First-principles data

[r2SCAN+rVV10] NH2-functionalized (101) face of α-cristobalite SiO2 (4.9 groups/nm²), band of the rock of CH3 bonded to C (mixed with the C-C stretch of CH3 bonded to C; the 2nd highest in wavenumber of 3 such; 3 modes per cell) at the reacting site after the step N-H* + Hf(NEtMe)4 → N-Hf(NEtMe)3* + HNEtMe, supercell cross-section 1.6 nm² (remark: such values missed their lab check in r2SCAN+rVV10; one of several forms of this termination; the product may have lower forms): harmonic frequency ω of the band's lowest-frequency mode = 1059 cm-1, harmonic vibrational frequency of the band's highest mode = 1084 cm-1, harmonic infrared absorption frequency for surface-normal polarisation = 1061 cm-1, harmonic frequency for in-plane polarization = 1074 cm-1